Simulation summary

monoclinic HfO$_{2}$(001)/amorphous SiO$_{2}$ stack, Hf atom (bonded to 5 O at 1.94 to 2.21 Å; 2.7 Å from the defect's centre; 1.3 Å into the monoclinic HfO2 from the interface) at interstitial H (charge +1; 0.5 Å into the amorphous SiO2 from the interface) in a stack by r²SCAN ΔSCF on HSE06 geometries (remark: atoms' shifts narrowly missed their lab check; one small model of the interface; the frozen core made Hf's shifts 21% too large in test molecules) -> Hf 4f core-level shift relative to the mean binding energy inside the defect-free monoclinic HfO$_{2}$ 1.01 eV
monoclinic HfO$_{2}$ (space group P2$_{1}$/c), interstitial H atom complexed with a Sr-for-Hf substitution, charge -1, atom: Hf with 7 O at 2.08 to 2.18 Å and 1 H at 2.36 Å, 2.4 Å from the defect by r²SCAN ΔSCF (remark: such values missed their lab check, which had only other elements; the frozen core may make Hf's shifts 10 to 20% too large) -> ΔE$_{B}$(Hf 4f) relative to the perfect crystal 0.00 eV, initial-state Hf 4f binding-energy shift with respect to the pristine crystal 0.00 eV, final-state contribution to the Hf 4f core-level shift relative to the perfect crystal 0.00 eV
cubic Y2O3 (space group Ia-3), Hf on Y's site next to interstitial O, charge -1, on the Y site with 6 O at 2.25 to 2.33 Å, atom: Hf with 7 O at 2.06 to 2.45 Å, part of the defect by PBEsol ΔSCF on r²SCAN geometries (remark: such values missed their lab check, which had only other elements; the frozen core may make Hf's shifts 10 to 20% too large) -> ΔE$_{B}$(Hf 4f) relative to Hf_Y (q = +1) -0.55 eV
bilayer of a-HfO$_{2}$ on top of a-In$_{3}$GaZn$_{2}$O$_{8}$, Hf atom (bonded to 6 O at 1.98 to 2.30 Å; 3.4 Å from the defect's centre; at the interface) at an O vacancy with added 2 H (charge +4; 0.7 Å into the amorphous HfO2 from the interface) in a stack by PBEsol ΔSCF on HSE06 geometries (remark: atoms' shifts narrowly missed their lab check; one small model of the interface; includes a wider rearrangement of the stack; the passivant doesn't stay bonded at the defect; the frozen core made Hf's shifts 21% too large in test molecules) -> defect-induced shift in the Hf 4f binding energy of the same atom 0.57 eV, initial-state part of the defect-induced Hf 4f BE shift (same atom, with vs. without the defect) 0.54 eV, Hf 4f ΔBE, final-state part (with defect minus without, same atom) 0.03 eV
monoclinic ZrO$_{2}$, O vacancy defect complexed with a Hf-for-Zr substitution, charge +2, on the O site with 3 Zr at 2.05 to 2.16 Å, atom: Hf with 6 O at 2.02 to 2.14 Å, part of the defect by PBEsol ΔSCF on r²SCAN geometries (remark: such values missed their lab check, which had only other elements; the frozen core may make Hf's shifts 10 to 20% too large) -> ΔE$_{B}$(Hf 4f) relative to Hf_Zr (q = 0) 0.46 eV
HfO$_{2}$ on Si(110) with an interfacial SiO$_{2}$ layer, Hf atom (bonded to 5 O at 1.98 to 2.15 Å; 2.0 Å from the defect's centre; 0.2 Å into the amorphous SiO2 from the SiO2/HfO2 interface nearest the channel's upper face) at an O vacancy (charge 0; 1.5 Å into the amorphous HfO2 from the SiO2/HfO2 interface nearest the channel's upper face) in a stack by r²SCAN ΔSCF on HSE06 geometries (remark: atoms' shifts narrowly missed their lab check; one small model of the interface; a final state kept from drawing electrons into an empty level; the frozen core made Hf's shifts 21% too large in test molecules; includes this model's interface dipole) -> ΔE$_{B}$(Hf 4f) referenced to the average line position inside the a-HfO$_{2}$ layer without the defect -0.01 eV
bilayer of a-HfO$_{2}$ on top of a-InGaZn$_{4}$O$_{7}$, Hf atom (bonded to 5 O at 1.99 to 2.16 Å; 2.4 Å from the defect's centre; 0.4 Å into the amorphous HfO2 from the interface) at an O vacancy (charge +2; 0.6 Å into the amorphous InGaZn4O7 from the interface) in a stack by PBEsol ΔSCF on HSE06 geometries (remark: atoms' shifts narrowly missed their lab check; one small model of the interface; includes a wider rearrangement of the stack; the frozen core made Hf's shifts 21% too large in test molecules) -> defect-induced shift in the Hf 4f binding energy of the same atom 0.37 eV, initial-state part of the defect-induced Hf 4f BE shift (same atom, with vs. without the defect) 0.37 eV, Hf 4f ΔBE, final-state part (with defect minus without, same atom) 0.00 eV
bilayer of a-HfO$_{2}$ on top of a-In$_{2}$O$_{3}$, Hf atom (bonded to 6 O at 2.03 to 2.36 Å; 3.1 Å from the defect's centre; 0.5 Å into the amorphous HfO2 from the interface) at an O vacancy with added N (charge +4; spin moment 1 μB; 0.3 Å into the amorphous In2O3 from the interface) in a stack by HSE06 ΔSCF (remark: atoms' shifts narrowly missed their lab check; one small model of the interface; the mean of any spin-split line; includes a wider rearrangement of the stack; atoms move off their sites; the frozen core made Hf's shifts 21% too large in test molecules) -> defect-induced shift in the Hf 4f binding energy of the same atom 0.70 eV